HSE06+BSE run on Ra2ZrSnO6 [Fm-3m] finished: index of refraction at 589 nm (excitons included) = 2.193